First-principles data

Within HSE06, a neutral H interstitial in Cu8Sb [I4/mmm] (27-atom cell) is found to have a DOS near E_F (about ±0.4 eV) of 0.230 states/eV per atom.
Mg3RuPd2InGe2 [Amm2] was studied in HSE06, where its DOS near E_F (about ±0.4 eV) equals 0.338 states/eV per atom, its G_H equals 37.75 GPa, its polycrystalline Young's modulus (Hill) equals 101.1 GPa, its Γ-point frequency of the computational cell's topmost phonon branch equals 293.5 cm⁻¹, its Hill-averaged Poisson ratio equals 0.339 and its longitudinal wave velocity of the polycrystalline aggregate equals 4.669 km s⁻¹.